DFT results

At the r²SCAN+rVV10 level, α-SnO in P4/nmm shows a computed band gap of 0.23 eV. In experiments on SnO (P4/nmm), the band gap is 0.7 eV (indirect, approximate).
At the r²SCAN+D3(BJ) level, AlN shows a bulk modulus of 216 GPa. When it is measured, the bulk modulus is 202 GPa (wurtzite).